{"compound": "InCo2Mn", "space_group": "Fm-3m", "method": "HSEsol", "remark": "doubtful", "isotropic shear modulus μ (Hill approximation) [GPa]": 64.07, "VRH-averaged elastic modulus E [GPa]": 159.3, "stiffness matrix element C11 [GPa]": 151.4, "stiffness matrix element C12 [GPa]": 79.67, "stiffness matrix element C44 [GPa]": 94.45, "polycrystalline Poisson's ratio ν (Hill average)": 0.244}
{"compound": "AlCdMgCa3", "space_group": "I4/mmm", "method": "PET-MAD-S 1.6 (machine-learned potential)", "isotropic shear modulus μ (Hill approximation) [GPa]": 18.58, "VRH-averaged elastic modulus E [GPa]": 46.38, "highest Γ-point phonon frequency of the simulation cell [1/cm]": 221.3, "mixing energy relative to Ca3Mg2Al and Ca3Cd2Al in the P4/mmm structure [meV/atom]": 5.393, "polycrystalline Poisson's ratio ν (Hill average)": 0.248, "speed of sound (longitudinal, polycrystalline) [km s⁻¹]": 4.449}
{"compound": "Cu2Pt3Ba", "space_group": "P6/mmm", "method": "MACE-MPA-0 (machine-learned potential)", "isotropic shear modulus μ (Hill approximation) [GPa]": 50.24, "VRH-averaged elastic modulus E [GPa]": 131.6, "stiffness matrix element C11 [GPa]": 179.5, "stiffness matrix element C12 [GPa]": 80.00, "stiffness matrix element C13 [GPa]": 80.45, "stiffness matrix element C33 [GPa]": 199.7}
{"compound": "InC3O6H3", "space_group": "R3m", "method": "PBEsol", "isotropic shear modulus μ (Hill approximation) [GPa]": 23.20, "VRH-averaged elastic modulus E [GPa]": 63.98, "stiffness matrix element C11 [GPa]": 142.0, "stiffness matrix element C12 [GPa]": 92.57, "stiffness matrix element C13 [GPa]": 60.30}
{"compound": "CuBa2LiSb2", "space_group": "P-6m2", "method": "PET-MAD-S 1.6+D3(BJ) (machine-learned potential)", "isotropic shear modulus μ (Hill approximation) [GPa]": 29.72, "VRH-averaged elastic modulus E [GPa]": 71.32, "stiffness matrix element C11 [GPa]": 83.53, "stiffness matrix element C12 [GPa]": 20.65, "stiffness matrix element C13 [GPa]": 21.06, "stiffness matrix element C33 [GPa]": 65.65}
{"compound": "CdGaAlSSe3", "space_group": "P1", "method": "SevenNet-0 (machine-learned potential)", "isotropic shear modulus μ (Hill approximation) [GPa]": 16.41, "VRH-averaged elastic modulus E [GPa]": 41.70, "polycrystalline Poisson's ratio ν (Hill average)": 0.271, "speed of sound (longitudinal, polycrystalline) [km s⁻¹]": 3.462, "vt (polycrystal) [km s⁻¹]": 1.942, "ΘD (elastic) [K]": 217.0}
{"compound": "K2TeO3", "space_group": "P321", "method": "MACE-MPA-0 (machine-learned potential)", "isotropic shear modulus μ (Hill approximation) [GPa]": 11.74, "VRH-averaged elastic modulus E [GPa]": 30.08, "stiffness matrix element C11 [GPa]": 47.06, "stiffness matrix element C12 [GPa]": 20.21, "stiffness matrix element C13 [GPa]": 7.73, "stiffness matrix element C33 [GPa]": 43.11}
{"compound": "HfZrMoN3", "space_group": "P-6m2", "method": "PET-MAD-S 1.6 (machine-learned potential)", "isotropic shear modulus μ (Hill approximation) [GPa]": 151.9, "VRH-averaged elastic modulus E [GPa]": 377.7, "stiffness matrix element C11 [GPa]": 455.1, "stiffness matrix element C12 [GPa]": 157.4, "stiffness matrix element C13 [GPa]": 123.6, "stiffness matrix element C33 [GPa]": 489.5}